Simulation summary

gas-phase dissociation BMe2(NEt2)⁺ → BMe2⁺ + NEt2
functional: ωB97M-V//ωB97X-D3(BJ)
remark: not checked against measurements
dissociation energy at 0 K: 2.95 eV

pre-reaction complex of the gas-phase reaction MoOCl<sub>4</sub> + Si(CH<sub>3</sub>)(OSiH<sub>3</sub>)<sub>3</sub> → MoO(CH<sub>3</sub>)Cl<sub>3</sub> + SiCl(OSiH<sub>3</sub>)<sub>3</sub>, singlet; second reactant: a molecular model of a methyl; surface modeled: a low-k organosilicate
functional: ωB97X-D3(BJ)
Mo-Cl distance (bond that the reaction breaks): 2.29 Å
Mo-Cl Mayer bond order (bond that the reaction breaks): 1.05
Si-C distance (bond that the reaction breaks): 1.84 Å
Si-C Mayer bond order (bond that the reaction breaks): 1.25
Mo-C distance (bond that the reaction forms): 4.20 Å
Mo-C Mayer bond order (bond that the reaction forms): 0.00